With r2SCAN meta-GGA, we obtain for Y3PdAg2 [P4/mmm] a heat of formation of -0.53 eV per atom. Calculations on a sheet of Hf2TiS4Se2 [C2/m] (2 layers) with optPBE-vdW yield an ionisation energy of 5.93 eV. Calculations on the (010) face of Al2NP [Cm] (slab thickness = 6.9 Å) with r2SCAN+D4 yield a surface energy of 1.18 J m-2. Calculations on a neutral P-on-Mg antisite in MgAgP [F-43m] (24-atom cell) with r2SCAN meta-GGA yield a mean outward NN displacement Δr around the defect of -0.040 angstrom and a largest atomic shift in the host crystal of 0.040 angstrom. Calculations on neutral N_i in Zr8C3N4 [C2/m] (30 atoms/cell) with r2SCAN-L yield a density of states within about 0.4 eV of the Fermi energy of 0.287 states/eV per atom. Calculations on Sr_Ba in tetragonal BaTiO3 [P4mm] (on 1 of 8 sublattice sites) with MACE-MPA-0 (machine-learned potential) yield a substitutional energy of -0.27 eV. With GW (G0W0@HSE06), we obtain for S_O (6-fold site) in Ca6SnO8 [Fm-3m] (on 1 of 16 sublattice sites) a theoretical widest band gap in the vicinity of the Fermi level of 5.212 eV and a theoretical electronic gap between occupied and empty levels of 5.212 eV. Calculations on Hg_In in MgHf4InC2 [P-6m2] (on 1 of 4 sublattice sites) with GGA-PBEsol yield a density of states within about 0.4 eV of the Fermi energy of 0.518 states/eV per atom. Calculations on the (0001) face of Cr3Fe [R-3m] (slab thickness = 5.6 Å) with GGA-PBEsol (remark: doubtful) yield a density of states within about 0.2 eV of the Fermi energy of 1.120 states/eV per atom, a spin polarization near the Fermi level of 19.91 % and a maximum site-projected spin moment of 2.319 μ_B. Calculations on the (11-20) face of MgGeSb2 [P3m1] (slab thickness = 4.4 Å) with WC yield an ionisation energy of 5.12 eV. Calculations on the (110) surface of FeCo4Al3 [P4/mmm] (8.0 Å film) with GGA-PBEsol yield a work function φ of 4.94 eV. Calculations on the (101) surface of Hf5MoRu4 [P4/mmm] (9.5 Å film) with r2SCAN meta-GGA yield a work function φ of 3.72 eV.